DFT results

Task: estimate the RPBE result for diffusion of the interstitial O along the Σ5 (310)[001] symmetric tilt grain boundary in CsCl-type NiAl (remark: not checked against measurements).
Answer: defect segregation energy, E_seg, from the NiAl bulk to the boundary (negative for attraction) -1.91 eV